Computed values

optB86b-vdW run on Mo5Cr4 (I4/mmm), W incorporated on the Mo sublattice (14-fold site), 20% W doping finished: density of states within about 0.4 eV of the Fermi energy = 0.800 states/eV per atom
DFT-HSE06 run on Rb2K2OBr2 (I4/mmm) finished: lattice constant a = 5.217 angstrom, length of lattice vector c = 17.42 angstrom, crystallographic density Dx = 2.977 g cm⁻³, mean distance to the closest neighbouring atom = 2.905 angstrom, smallest interatomic separation = 2.608 angstrom
DFT (LDA) run on IrCoPbO6 (P312), neutral O vacancy, 27-atom cell (remark: doubtful: the cells may be in different spin or electronic states, so their differences needn't come from the stated change) finished: net spin magnetization integrated over the cell = 0.722 Bohr magnetons
mBEEF run on LiZrSe2 (P-3m1), (11-20) surface, 11.0 Å film finished: density of states within about 0.2 eV of the Fermi energy = 0.354 states/eV per atom